First-principles data

compound, space group, functional, result
Zn3As2O6, Pbam, r²SCAN + SOC, valence-band spin splitting 0.00 meV; k-linear spin-splitting coefficient of the valence band 0.00 eV Å; conduction-band spin splitting 0.00 meV; CB spin-splitting coefficient α 0.00 eV Å
YPaN₂Se, I4mm, r²SCAN + SOC, valence-band spin splitting 0.00 meV; k-linear spin-splitting coefficient of the valence band 0.10 eV Å; conduction-band spin splitting 18 meV; CB spin-splitting coefficient α 0.29 eV Å
Ag₅SiO₄, Pnnm, r²SCAN + SOC, valence-band spin splitting 0.00 meV; k-linear spin-splitting coefficient of the valence band 0.00 eV Å; conduction-band spin splitting 0.00 meV; CB spin-splitting coefficient α 0.00 eV Å
Pb₃Bi₂Te₂Se₄, R3̄m, r²SCAN + SOC, valence-band spin splitting 0.00 meV; k-linear spin-splitting coefficient of the valence band 0.00 eV Å; conduction-band spin splitting 0.00 meV; CB spin-splitting coefficient α 0.00 eV Å
RhSbS, P213, r²SCAN + SOC, valence-band spin splitting 110 meV; conduction-band spin splitting 11 meV
Cs₂Mo₃O₉(SeO₃), P6₃, r²SCAN + SOC, valence-band spin splitting 0.00 meV; conduction-band spin splitting 3 meV
C₈H₁₀CdK₂N₂, C2/c, r²SCAN + SOC, valence-band spin splitting 0.00 meV; k-linear spin-splitting coefficient of the valence band 0.00 eV Å; conduction-band spin splitting 0.00 meV; CB spin-splitting coefficient α 0.00 eV Å
Sr3LaV3O12, Cm, r²SCAN + SOC, valence-band spin splitting 0.00 meV; conduction-band spin splitting 0.00 meV
C₁₂H₁₀Cl₂NNaO₅, P1̄, r²SCAN + SOC, valence-band spin splitting 0.00 meV; k-linear spin-splitting coefficient of the valence band 0.00 eV Å; conduction-band spin splitting 0.00 meV; CB spin-splitting coefficient α 0.00 eV Å
C24H18N4O6PdS2, P-1, r²SCAN + SOC, valence-band spin splitting 0.00 meV; k-linear spin-splitting coefficient of the valence band 0.00 eV Å; conduction-band spin splitting 0.00 meV; CB spin-splitting coefficient α 0.00 eV Å
ZnPO₃F, P1̄, r²SCAN + SOC, valence-band spin splitting 0.00 meV; k-linear spin-splitting coefficient of the valence band 0.00 eV Å; conduction-band spin splitting 0.00 meV; CB spin-splitting coefficient α 0.00 eV Å
LiCuHfSeS2, Cmcm, r²SCAN + SOC, valence-band spin splitting 0.00 meV; k-linear spin-splitting coefficient of the valence band 0.00 eV Å; conduction-band spin splitting 0.00 meV; CB spin-splitting coefficient α 0.00 eV Å
Ba2MgTe3O12, R-3m, r²SCAN + SOC, valence-band spin splitting 0.00 meV; k-linear spin-splitting coefficient of the valence band 0.00 eV Å; conduction-band spin splitting 0.00 meV; CB spin-splitting coefficient α 0.00 eV Å
CsAuCl₂, R3̄m, r²SCAN + SOC, valence-band spin splitting 0.00 meV; k-linear spin-splitting coefficient of the valence band 0.00 eV Å; conduction-band spin splitting 0.00 meV; CB spin-splitting coefficient α 0.00 eV Å
SrCa₂Br₆, C2/m, r²SCAN + SOC, valence-band spin splitting 0.00 meV; k-linear spin-splitting coefficient of the valence band 0.00 eV Å; conduction-band spin splitting 0.00 meV; CB spin-splitting coefficient α 0.00 eV Å
C₁₂H₁₆MgO₈, P2₁/c, r²SCAN + SOC, valence-band spin splitting 0.00 meV; k-linear spin-splitting coefficient of the valence band 0.00 eV Å; conduction-band spin splitting 0.00 meV; CB spin-splitting coefficient α 0.00 eV Å